We ran DFT (PBEsol) on GeSi$_{9}$ [I$\bar{4}$m2, No. 119] and found that its lattice constant a is 3.867 Å and its lattice constant c is 27.26 Å. We ran r²SCAN+rVV10 on a neutral Sc vacancy in ScInO3 [R32] (40-atom cell, from the pure elements) and found that its defect formation energy is 14.7 eV.